When In3BSb4 (I-42m, No. 121) is calculated with MS-PBEl, the average volume per atom is 30.2 Å^3/atom.

We ran WC on Cd4MgHgSe5Te (Cm, No. 8) and found that its calculated bandgap energy is 0.31 eV.

When LaInO3 (P6_3/mmc, No. 194) (+2.4% biaxial strain in the (0001) plane, other dimensions held) is calculated with HSE06, the calculated Eg^dir is 3.741 eV, the energy relative to the unstrained structure is 15.90 meV per atom and the mean in-plane stress σ∥ (positive = tensile) is 6.779 GPa.

When MoRuRhSi (I4/mmm, No. 139) is calculated with PBEsol, the formation energy per atom is -0.49 eV atom⁻¹.